Calculated properties

largely disordered Mg–a-ZrO₂ interface, with 2 O/nm² at the interface by DFT (r2SCAN) (remark: a learned potential made the glass; this method failed its lab check) => effective workfunction Φ_eff 3.367 eV
ReTa–a-Al₂O₃ interface by DFT (r2SCAN) (remark: a learned potential made the glass; this method failed a lab check: effective work function on HfO₂) => effective workfunction Φ_eff 3.746 eV
Tl3Ta on amorphous SiO2 by DFT (r2SCAN) (remark: a learned potential made the glass) => effective workfunction Φ_eff 3.932 eV, separated-electrode WF 3.697 eV, rigid work of separation 0.171 J/m²
CdHf–a-HfSiO₄ interface by DFT (r2SCAN) (remark: a learned potential made the glass; this method failed a lab check: effective work function on HfO₂) => effective workfunction Φ_eff 3.798 eV